DFT results

r2SCAN with a full core hole predicts that an O atom (neighbours In at 2.05 Å (which has 6 O), In at 2.11 Å (6 O), In at 2.15 Å (6 O)) in a-InGaZnO (In:Ga:Zn = 4:1:1) (defect-free quenched configuration #4, spectral broadening 1 eV, measured ZnO peak used as the energy calibration standard) (remark: such values missed their lab check; a learned potential made the glass) has an O K-edge onset energy (σ = 0.25 Mb) of 530.93 eV, a normalized first moment of the O K-edge XAS spectrum over 528–548 eV of 538.22 eV, an energy of the 1st of 4 peaks in the oxygen K-edge X-ray absorption spectrum of 532.9 eV, a hν at the 2nd of 4 O K-edge absorption maxima of 536.6 eV, a hν at O K-edge XAS peak 3 of 4 of 539.5 eV and an oxygen K-edge absorption peak energy (4th of 4 peaks) of 542.8 eV.